PW91 gives a neutral zinc-on-magnesium antisite defect (Zn_Mg) (site 2 of 2) in ordered Mg0.5Zn0.5O (space group No. 156) (supercell size: 32 atoms, reference: pure elements) (remark: doubtful: it includes the strain energy of another functional's geometry) a formation enthalpy of 2.4 eV.
PET-OMAD-S (machine-learned potential) predicts that a neutral germanium-on-silicon antisite defect (Ge_Si) (site 1 of 5) in ordered Ge0.375Si0.625 (space group No. 8) (32-atom supercell, Si-rich conditions) has a formation enthalpy of 0.0 eV.